{"compound": "low-density amorphous SiO2", "system": "reaction Si-O + H2 → Si-H + H-O of one molecule with one Si-O bond, in the activated complex for reaction at Si in 4-fold O coordination, cleaving a typical 1.61 Å bond to O that links 2 Si at an angle of 125°", "method": "r2SCAN+rVV10", "remark": "the glass is a bond-switching model; leaves out any barrier to the bond's final parting", "imaginary frequency (rest of the glass fixed) [1/cm]": 1057, "Si–O distance (attacked atom to leaving atom) [Å]": 1.77, "Si–H distance (attacked atom to the molecule's attacking atom) [Å]": 1.63, "internuclear distance r between the attacking and transferred H atoms of the molecule [Å]": 1.18, "r(leaving O···transferred H) [Å]": 1.13}
{"compound": "Hf2Si2O5N2 in the amorphous state", "system": "reaction Hf-N + HCl → Hf-Cl + H-N of one molecule with one Hf-N bond, at one 2.12 Å bond picked for a low transition state, with the attacked Hf bonded to 3 O and 2 N, and the leaving N to 1 Si and 2 Hf at angles of 99° and 135° to the bond, at the transition state", "method": "r2SCAN+rVV10", "remark": "a learned potential made the glass; the attacked bond doesn't fully break", "imaginary frequency (rest of the glass fixed) [1/cm]": 476, "Hf–N distance (attacked atom to leaving atom) [Å]": 2.20, "distance between the attacked Hf and the Cl of the molecule [Å]": 2.92, "distance between the Cl of the molecule and the transferred H [Å]": 1.46, "r(leaving N···transferred H) [Å]": 1.50}
{"compound": "hydrogenated amorphous SiCN with 21 atomic percent hydrogen (simulated as Si46N32C26H28)", "system": "reaction Si-H + HCl → Si-Cl + H2 of one molecule with one Si-H bond, at one 1.5 Å bond picked as typical, with the attacked Si bonded to H at 1.50, C at 1.82, C at 1.84 and C at 1.88 Å, and the leaving H to 1 Si, at the transition state", "method": "r2SCAN+rVV10", "remark": "the glass is a bond-switching model; other bonds change too", "imaginary frequency (rest of the glass fixed) [1/cm]": 413, "Si–H distance (attacked atom to leaving atom) [Å]": 1.87, "distance between the attacked Si and the Cl of the molecule [Å]": 3.19, "distance between the Cl of the molecule and the transferred H [Å]": 1.85, "separation between the leaving and transferred hydrogen atoms [Å]": 0.83}